melt-quenched amorphous InGaZnO4 (quench rate 270 K/ps), O atom (bonded to 1 In and 3 Zn; 3.35 Å from the defect) at interstitial H (charge -1; as H on metal; nearest metals In at 1.9 Å, In at 1.9 Å, Zn at 2.9 Å, Ga at 3.1 Å and Zn at 3.7 Å); HSE06 on r2SCAN geometries (remark: such values missed their lab check; a learned potential made the glass; usually not the lowest form at this charge); ¹⁷O quadrupolar coupling constant C_Q 2.38 MHz